r2SCAN predicts that Y2Rh2Ge (C2/c, no. 15) has an elastic constant (C46) of 10.5 GPa.

r²SCAN+U gives FeV2O6 (C2/c, no. 15) an elastic constant (C44) of 19.8 GPa, an elastic constant (C55) of 30.2 GPa, an elastic constant (C66) of 9.3 GPa, an elastic constant (C15) of -3.8 GPa, an elastic constant (C25) of -6.7 GPa and an elastic constant (C35) of -1.2 GPa.

r²SCAN+rVV10 predicts that Y5AsTe5 (C2/m, no. 12) has an elastic constant (C46) of 0.4 GPa.

r2SCAN predicts that Sc2Ir2Zn (Immm, no. 71) has an elastic constant (C11) of 216 GPa, an elastic constant (C12) of 144 GPa, an elastic constant (C13) of 104 GPa, an elastic constant (C22) of 287 GPa, an elastic constant (C23) of 81.5 GPa and an elastic constant (C33) of 211 GPa.